Compound	Space group	Case	Theory	Ionization potential [eV]
ordered YSc$_{0.5}$Ga$_{0.5}$N$_{2}$ (11-20)	R3m, #160	slab thickness = 6.6 Å	GGA-PBE	3.34
Mg$_{2}$S$_{3}$Se$_{3}$SnZn$_{3}$ (10-10)	P31m, #157	slab thickness = 6.0 Å	LDA	5.05